Within CCSD(T)//ωB97X-D3(BJ), the gas-phase dissociative ionization e⁻ + La(NH2)(NMe2)2 → La(NH2)(NMe2)⁺ + NMe2 + 2 e⁻ (remark: not checked against measurements) is found to have a thermochemical threshold at 0 K of 8.21 eV.
Within B2GP-PLYP-D3(BJ)//ωB97X-D3(BJ), the gas-phase ion-pair formation e⁻ + Y(NMe2)2(OH) → Y(NMe2)(OH)⁺ + NMe2⁻ + e⁻ (remark: not checked against measurements) is found to have a thermochemical threshold at 0 K of 8.43 eV.